Compound, Symmetry, Case, Method, Lowest zone-centre optic mode frequency (negative when imaginary) [cm^-1]
Hf-Au compound HfAu2, I4/mmm, -, MACE-MPA-0 (machine-learned potential), 96.15
Au-Zn compound AuZn, Fd-3m, fixed LiZn cell, PET-OMat-S (machine-learned potential), 136.5
Fe-Co-Pt-Mn compound Fe3CoPt4Mn4, Pmm2, -, PET-OMat-S (machine-learned potential), 63.89
calcium magnesium antimonide CaMg2Sb2, P-3m1, -, PET-OMat-S (machine-learned potential), 73.82
MgCdSTe, P3m1, "(0001) biaxial strain, ε_∥ = +3%, ε_⊥ = 0", PBE, 42.94
Sn2GeSi, C222, -, PET-MAD-S 1.6 (machine-learned potential), 41.23
InGaPSb, P3m1, under 3 GPa, PBEsol, 34.25
zinc lead sulfide ZnPbS2, Pmmn, -, PBEsol, -143.8